DFT results

Q: What does DFT-r2SCAN give for monoclinic BaMg2Zn2 (C2/m, no. 12)?
A: The C46 is 2.4 GPa.

Task: estimate the DFT-r2SCAN result for Y2Ga3Al (Cm).
Answer: C46 -3.0 GPa

Task: estimate the DFT-r2SCAN result for tetragonal Zr4Au3 (I4/mmm, no. 139).
Answer: C11 195 GPa, C12 105 GPa, C13 107 GPa, C33 158 GPa, C44 70.6 GPa and C66 62.6 GPa

Q: What does DFT-r2SCAN give for tetragonal TaCoAu2 (P4mm, no. 99)?
A: The C11 is 197 GPa, the C12 is 195 GPa, the C13 is 170 GPa, the C33 is 194 GPa, the C44 is 89.4 GPa and the C66 is 116 GPa.

Q: What does DFT-r2SCAN give for triclinic Fe7Co4Ga (P-1, no. 2)?
A: The C44 is 69.4 GPa, the C55 is 126 GPa, the C66 is 101 GPa, the C14 is -2.1 GPa, the C15 is -1.3 GPa and the C16 is -46.5 GPa.

Task: estimate the DFT-r2SCAN result for orthorhombic LaRh2P (Cmmm, no. 65).
Answer: C11 231 GPa, C12 120 GPa, C13 103 GPa, C22 253 GPa, C23 98.1 GPa and C33 210 GPa

Task: estimate the DFT-r2SCAN result for monoclinic HgCdO2 (C2/m, no. 12).
Answer: C46 2.8 GPa

Q: What does DFT-r2SCAN give for monoclinic Zn2GaAl2 (C2/m, no. 12) (remark: elastically unstable)?
A: The C46 is -9.4 GPa.

Task: estimate the DFT-r2SCAN result for tetragonal CrRh4AuGa2 (P4/mmm, no. 123).
Answer: C11 280 GPa, C12 150 GPa, C13 185 GPa, C33 260 GPa, C44 113 GPa and C66 91.7 GPa

Q: What does DFT-r2SCAN give for TiMnPtAl (F-43m)?
A: The C11 is 360 GPa, the C12 is 132 GPa and the C44 is 126 GPa.

Task: estimate the DFT-r2SCAN result for trigonal Mg3PdCu2 (P-3m1, no. 164).
Answer: C11 156 GPa, C12 58.2 GPa, C13 40.9 GPa, C33 175 GPa, C44 31.5 GPa and C14 -23.6 GPa

Q: What does DFT-r2SCAN give for monoclinic NdTa3O9 (P2_1/m, no. 11)?
A: The C44 is 65.7 GPa, the C55 is 116 GPa, the C66 is 87.5 GPa, the C15 is -0.4 GPa, the C25 is 13.5 GPa and the C35 is -0.3 GPa.

Q: What does DFT-r2SCAN give for orthorhombic ScCo2Ga3 (Cmcm, no. 63)?
A: The C11 is 198 GPa, the C12 is 77.4 GPa, the C13 is 56.4 GPa, the C22 is 202 GPa, the C23 is 71.1 GPa and the C33 is 224 GPa.

Q: What does DFT-r2SCAN give for monoclinic AgBi2Se3F (P2_1/m, no. 11)?
A: The C11 is 78.3 GPa, the C12 is 52.7 GPa, the C13 is 48.9 GPa, the C22 is 91.7 GPa, the C23 is 43.9 GPa and the C33 is 71.5 GPa.

Task: estimate the DFT-r2SCAN result for orthorhombic Sc5Ir6Zn (Immm, no. 71).
Answer: C44 93.0 GPa, C55 70.0 GPa and C66 92.4 GPa

Q: What does r2SCAN+rVV10 give for triclinic In6IrSe2S (P1, no. 1)?
A: The C24 is 1.4 GPa, the C25 is 1.9 GPa, the C26 is -1.8 GPa, the C34 is -0.3 GPa, the C35 is 5.1 GPa and the C36 is -0.1 GPa.

Q: What does DFT-r2SCAN give for monoclinic Ti2Mn4Al3C3 (C2/c, no. 15)?
A: The C46 is 0.4 GPa.

Q: What does DFT-r2SCAN give for cubic BaCuGe (P2_13, no. 198)?
A: The C11 is 75.6 GPa, the C12 is 39.6 GPa and the C44 is 25.9 GPa.

Task: estimate the DFT-r2SCAN result for tetragonal CaBe2N2 (I4/mcm, no. 140).
Answer: C11 295 GPa, C12 231 GPa, C13 24.2 GPa, C33 134 GPa, C44 45.1 GPa and C66 192 GPa

Q: What does DFT-r2SCAN give for Ag2MnAlS4 (I-4)?
A: The C16 is -0.8 GPa.

Task: estimate the DFT-r2SCAN result for Ba2Pt2In3Sn (Cm).
Answer: C11 63.8 GPa, C12 37.5 GPa, C13 33.0 GPa, C22 104 GPa, C23 52.9 GPa and C33 89.5 GPa

Q: What does r2SCAN+U give for rhombohedral FeVF6 (R-3, no. 148)?
A: The C15 is 0.1 GPa.

Q: What does DFT-r2SCAN give for B19 MoRh?
A: The C11 is 537 GPa, the C12 is 163 GPa, the C13 is 192 GPa, the C22 is 533 GPa, the C23 is 157 GPa and the C33 is 490 GPa.

Q: What does r2SCAN+U give for tetragonal CaLaCoO4 (I4mm, no. 107)?
A: The C11 is 342 GPa, the C12 is 63.6 GPa, the C13 is 105 GPa, the C33 is 301 GPa, the C44 is 86.6 GPa and the C66 is 79.8 GPa.

Task: estimate the DFT-r2SCAN result for Gd(SO4)Cl (P21/c).
Answer: C44 31.2 GPa, C55 21.1 GPa, C66 24.5 GPa, C15 2.4 GPa, C25 -6.0 GPa and C35 -16.2 GPa

Task: estimate the DFT-r2SCAN result for monoclinic ScHfAu4 (C2/m, no. 12).
Answer: C44 99.1 GPa, C55 69.0 GPa, C66 74.4 GPa, C15 16.1 GPa, C25 -11.9 GPa and C35 18.4 GPa

Q: What does r2SCAN+rVV10 give for triclinic CaMg5(CO3)(PO4)3(OH) (P-1, no. 2)?
A: The C44 is 55.6 GPa, the C55 is 63.2 GPa, the C66 is 56.9 GPa, the C14 is -13.5 GPa, the C15 is -3.1 GPa and the C16 is 10.9 GPa.

Task: estimate the r2SCAN+rVV10 result for C40H24S2 (P-1).
Answer: C11 17.0 GPa, C12 9.4 GPa, C13 9.6 GPa, C22 19.9 GPa, C23 6.5 GPa and C33 26.2 GPa

Task: estimate the DFT-r2SCAN result for orthorhombic NbSbO4 (Pna2_1, no. 33).
Answer: C44 35.8 GPa, C55 48.1 GPa and C66 32.8 GPa

Q: What does DFT-r2SCAN give for orthorhombic TaRuRhPt (Pmmm, no. 47)?
A: The C44 is 208 GPa, the C55 is 215 GPa and the C66 is 231 GPa.

Q: What does r2SCAN+rVV10 give for triclinic C15H17AgN2O2S (P-1, no. 2)?
A: The C24 is 0.3 GPa, the C25 is -1.6 GPa, the C26 is 0.6 GPa, the C34 is 0.0 GPa, the C35 is -2.4 GPa and the C36 is -1.2 GPa.

Task: estimate the r2SCAN+rVV10 result for monoclinic Cu2Al2Te3Se (C2, no. 5).
Answer: C44 37.3 GPa, C55 25.2 GPa, C66 38.6 GPa, C15 -10.4 GPa, C25 1.1 GPa and C35 9.2 GPa